Computed values

Crystal; Space group; System; Functional; Remark; Result
TbGa2; P6/mmm; -; HISS; -; "density of states within about 0.2 eV of the Fermi level 0.346 states/eV per atom; spin polarisation near the Fermi level -14.87 %; largest spin moment on one atom 6.120 μB"
Nb₄Ru₅Zn; P4/mmm; (110) surface plane, 4.4 Å slab; HSE06; -; work function 4.5 eV
Hf3ZrCo4Zn4; Cm; -; PET-OMat-S (machine-learned potential); -; "shear modulus (Hill average) 61.14 GPa; Young's modulus (Hill average) 160.3 GPa; highest zone-centre vibration of the computed cell 252.3 cm⁻¹; energy of mixing from ZrCoZn and HfCoZn in the Cmcm structure 0.789 meV/atom; Poisson's ratio (Hill average) 0.311; longitudinal speed of sound in a polycrystal 4.665 km/s"
InNi₈Sn₂; Immm; -; OFR2; -; density of states within about 0.4 eV of the Fermi level 0.942 states/eV per atom
SrZn₃; Pmmn; substitutional Mg on the Zn site (site 1 of 2), 16.7% Mg-doped; HSE06; -; density of states within about 0.4 eV of the Fermi level 0.438 states/eV per atom
AgAl₃Ge₂La₃; P6̄2m; (101̄0) surface plane, 12.6 Å slab; LDA; doubtful: it includes the strain energy of another functional's geometry; surface energy 1.1 J/m²
CuKTe; -; slab cut parallel to the (112̄0) plane, roughly 11 angstroms thick, using the ordered phase's crystallographic axes, outermost potassium atoms replaced by cesium; TASK; -; ionization potential 3.0 eV
B₂Fe₅; Cmmm; -; r2SCAN; -; "lattice constant a 2.899 Å; lattice constant b 16.40 Å; lattice constant c 2.864 Å; density 7.341 g/cm³; mean distance to the nearest neighbour 2.093 Å; shortest distance between two atoms 1.760 Å"
A15 AuV₃; -; substitutional Cd on the vanadium site, 1 of 24 replaced; PBEsol; -; density of states within about 0.4 eV of the Fermi level 1.288 states/eV per atom
Al₄AsGa₄N₇; Cm; neutral O interstitial, cell size N_atoms = 32; LDA; -; density of states within about 0.4 eV of the Fermi level 0.006 states/eV per atom
Al₂GeMn; Cmcm; -; HSE06; doubtful: it includes the strain energy of another functional's geometry; formation energy 0.2 eV per atom
LaPdSb₂; P4/nmm; (100) surface plane, 6.7 Å slab; HSE06; -; work function 4.0 eV
Ag₅Pt; P4/mmm; -; rMS-RPBEl; doubtful: it includes the strain energy of another functional's geometry; formation energy 0.0 eV per atom
BaInSb; Pnma; (100) surface plane, 8.2 Å slab; HSE06; -; work function 3.3 eV
BiLuO₆Sr₂; P2₁/c; (010) surface plane, 11.9 Å slab; r2SCAN; -; ionization potential 5.8 eV
Mo₂Ta₂W₃; C2/m; neutral vacancy on the Ta sublattice, vs. pure elements, 28 atoms/cell; PBEsol; -; formation energy 3.9 eV
trinickel aluminide; Pmmn; (001) surface plane, 4.3 Å slab; LDA; doubtful: it includes the strain energy of another functional's geometry; surface energy 2.4 J/m²
Ruddlesden-Popper Ba₂O₄Zr; -; substitutional Gd on the Zr site, 1 of 5 replaced; DD-RSH-CAM; -; "theoretical widest gap near the Fermi level 3.288 eV; net spin moment of the cell 6 μB; largest spin moment on one atom 6.851 μB"
As₂Cs₅Cu; R3̄m; (101̄0) surface plane, 5.3 Å slab; HSE12s; doubtful: it includes the strain energy of another functional's geometry; surface energy 0.2 J/m²
Tl8S2TeSe; P-1; -; PBEsol; -; volume 31 Å³ per atom
CaRhSb₂; P4/nmm; -; BLYP; -; formation energy -0.6 eV per atom
cobalt monosilicide; P2₁/c; -; LDA; -; density of states within about 0.2 eV of the Fermi level 0.163 states/eV per atom
Ti5Re2Mo; Pmm2; -; PET-OMAD-S (machine-learned potential); -; bulk modulus 153 GPa
Se₂Te₂TiZr; Pm; two-dimensional structure, 1-layer slab; HSE06+D3(BJ); -; theoretical band gap 0.0 eV
Bi₂Hf₃Pd₄Sb₂; Fmm2; -; TM; -; theoretical gap between filled and empty levels 0.159 eV
CoRh₅; P3̄m1; (101̄0) surface plane, 4.6 Å slab; PBEsol; -; surface energy 2.7 J/m²
HfAgAu7; Fmm2; -; MACE-MPA-0 (machine-learned potential); -; volume 18 Å³ per atom
Ag₅Sc₆Sn; -; slab cut parallel to the (001) plane, thickness ≈ 7 Å, indexed as {110} in the underlying cubic cell, Mg substituted for the outermost Ag; HSEsol; -; density of states within about 0.2 eV of the Fermi level 0.923 states/eV per atom
Al₆Rh₅Ru; Immm; -; r2SCAN; -; theoretical band gap 0.0 eV
CGa₆Nb₁₀; P3̄1m; substitutional vanadium on the Nb site (site 1 of 3), 1 of 30 replaced; HSE06; -; density of states within about 0.4 eV of the Fermi level 0.449 states/eV per atom
CdSSe₂Zn₂; I4̄m2; neutral H interstitial, cell size N_atoms = 30; r2SCAN; -; "net spin moment of the cell 1 μB; largest spin moment on one atom 0.148 μB"
Au₂IrZn₅; I4/mmm; (100) surface plane, 6.0 Å slab; HSE06; doubtful: the cells may differ in a second way, such as a distortion that only some of them made, so their differences needn't come from the stated change; work function 4.5 eV